First-principles data

1. gas-phase dissociative electron attachment e⁻ + GaMe2(CF3) → GaMe(CF3) + CH3⁻: r2SCAN-D4//ωB97X-D3(BJ) (remark: not checked against measurements) thermodynamic energy threshold E_thr at 0 K 3.15 eV
2. the reaction H2* + Cl* → HCl* + H* on Al-terminated γ-TiAl(110): optB88-vdW//rev-vdW-DF2 (remark: the same calculation in rev-vdW-DF2 missed its lab check; a lower path, on which other bonds change too, may exist) activation energy relative to the separately adsorbed reactants 1.54 eV
3. a single Sn adatom on bare GaN(10-10), unreacted with the surface: HSE06+D3(BJ)//r2SCAN+rVV10 (remark: the same calculation in r2SCAN+rVV10 missed its lab check) energy gain on adsorption of an isolated atom, E(slab) + E(free atom) − E(adatom/slab) 2.94 eV
4. shorted FeCAP made of (001)-oriented Pca21 Hf0.5Zr0.5O2 and Mo(110) electrodes, 8 cation planes thick, ordered alloy, bcc Mo strained to fit the film, abrupt single-domain model, polarization counted from cubic fluorite, with 1/2 O removed and 1/2 N added for each outermost cation at its top interface, polarized away from the top interface, at the interface that the polarization points away from: r2SCAN+rVV10 (remark: not checked against measurements) maximum vertical offset Δz of the film's O from its outermost cations (positive toward the electrode) 1.53 angstrom
5. S⁻ + Br channel of DEA to gaseous SBr: CCSD(T)//ωB97X-D3(BJ) (remark: not checked against measurements) thermodynamic energy threshold E_thr at 0 K 0.36 eV
6. CuAl2 (space group I4/mcm), Sn on Cu's site, rich limits set by the pure elements or spontaneous vacancies, ignoring other compounds: optB86b-vdW on r2SCAN geometries (remark: not checked against measurements) E_sol(Sn), Cu-rich, μ_Sn = E_bulk(Sn) 1.89 eV, E_sol(Sn), Al-rich, μ_Sn = E_bulk(Sn) 1.42 eV
7. the gas-phase reaction MoO2(tBu-amd)2 + H2 → MoO2H(tBu-amd) + HtBu-amd, tBu-amd: N,N'-di-tert-butylacetamidinato: transition-state theory on r2SCAN-D4//PBE0-D3(BJ) (remark: not checked against measurements) log10 of the effective first-order rate constant in s⁻¹ for 100 Pa of coreactant at 200 °C -11.0, log10 of the effective first-order rate constant in s⁻¹ for 100 Pa of coreactant at 300 °C -8.5, log10 of the effective first-order rate constant in s⁻¹ for 100 Pa of coreactant at 400 °C -6.8
8. gas-phase dissociative electron attachment e⁻ + InMe2(OSiMe3) → InMe2 + OSiMe3⁻: B2GP-PLYP-D3(BJ)//ωB97X-D3(BJ) (remark: not checked against measurements) thermodynamic energy threshold E_thr at 0 K 1.35 eV
9. isolated molybdenum atom on a free-standing hexagonal BN monolayer with a quadruple vacancy, formed by removing one B atom and the three atoms bonded to it: r2SCAN+rVV10 (remark: not checked against measurements; the atom falls into the opening, which then holds it; leaving the opening costs more) permeation barrier across the sheet, referenced to the landing site 0.00 eV
10. the fourth intermediate in the aqueous cleavage of the Si-N bond of Si(NH2)F2-NHSiH3 (a cluster model of silicon nitride) by water (helped by H3PO4), 3 further explicit waters, etchant at 1 mol/L, associative path; at this point: adduct: B3LYP-D4/C-PCM distance between the central Si and the leaving N 1.966 angstrom
11. gaseous methoxo(methyl)bis(methylcyclopentadienyl)zirconium (Zr(MeCp)2Me(OMe)), C atom (bonded to 3 H and Zr), isolated molecule: r2SCAN ΔSCF on r2SCAN+rVV10 geometries (remark: its lab check passed, but lacked some of these elements) vacuum-referenced C 1s core-level binding energy calibrated against one experimental peak 288.14 eV, C 1s BE shift from C with 4 bonded H neighbors in CH4 vapor -2.71 eV, C 1s CLS in the initial-state approximation, relative to C bonded to 4 H in an isolated CH4 molecule -1.06 eV, final-state contribution to the C 1s core-level shift relative to C bonded to 4 H in gas-phase CH4 -1.65 eV
12. MoCl5(ads) on Si0.5Ge0.5(100)-(2×1)-Cl, with two Cl per dimer, one on each atom, adsorbed without dissociation, 0.82/nm²: rev-vdW-DF2//r2SCAN+rVV10 (remark: not checked against measurements; one random arrangement of the alloy) adsorption energy E_ads (negative = exothermic) -0.35 eV